Computed values

rhombohedral TaNbCo3Ag intermetallic (space group R3m, #160); PBEsol; volume: 13.4 Å³/atom
orthorhombic scandium bismuth oxide ScBiO4 (space group Cmmm, #65); PBEsol; volume: 12.9 Å³/atom
CaMg2Hg2 (space group I4/mmm); r2SCAN; volume: 24.7 Å³/atom
orthorhombic SnSi4C (space group Imm2, #44), P = 8 GPa; OFR2; volume: 17.1 Å³/atom
triclinic Na2AgTlBr3Cl3 (space group P1, #1); r2SCAN; volume: 27.4 Å³/atom
monoclinic Na2H2ClF3 (space group Pm, #6), (001) biaxial strain, ε = +1.5%; PBEsol; volume: 14.7 Å³/atom
rhombohedral Cd5ZnSSe5 (space group R3, #146), (0001) biaxial strain, ε = +1%; PET-OMAD-S (machine-learned potential); volume: 26.8 Å³/atom
tetragonal Ta4Cr3 intermetallic (space group I4/mmm, #139); r2SCAN; volume: 15.1 Å³/atom
monoclinic Ba2CdB2O6 (space group C2/m, #12), [010] axis strained uniaxially by +2%; PET-OMat-S (machine-learned potential); volume: 14.4 Å³/atom
NaAgAl2S4 (space group I-4), +2% biaxial strain in the (001) plane; HSE06; volume: 22.2 Å³/atom
triclinic Sr2Au2InAg intermetallic (space group P1, #1); PBEsol; volume: 24.9 Å³/atom
monoclinic titanium rhenium tin sulfide TiReSn2S8 (space group C2/m, #12); PET-MAD-S 1.6 (machine-learned potential); volume: 22.1 Å³/atom